Calculated properties

Y3Co3In (Cmcm) | DFT (r2SCAN) | volume per atom 20 Å³ per atom
LaCoNi (P-6m2) | DFT (r2SCAN) | volume per atom 19 Å³ per atom
LaIr4Ge2 (P42/mnm) | DFT (r2SCAN) | volume per atom 17 Å³ per atom
Ba2Cu3F10 (C2/m) | r²SCAN+U | volume per atom 13 Å³ per atom
Ba3Sr2InAl5 (P-6m2) | DFT (r2SCAN) | volume per atom 32 Å³ per atom
Ni5Si3 (C2/c) | DFT (r2SCAN) | volume per atom 11 Å³ per atom
LaCuTa2O7Br (P4/mmm) | DFT (r2SCAN) | volume per atom 15 Å³ per atom
CaIrPtGa2 (P4/nmm) | DFT (r2SCAN) | volume per atom 18 Å³ per atom
CoIr3 (Pmm2) | DFT (r2SCAN) | volume per atom 14 Å³ per atom
Ni8IrS8 (Fm-3m) | DFT (r2SCAN) | volume per atom 15 Å³ per atom
ScNb2Ru5B2 (Cmmm) | DFT (r2SCAN) | volume per atom 13 Å³ per atom
CaLa2As3 (P-3m1) | r²SCAN+rVV10 | volume per atom 29 Å³ per atom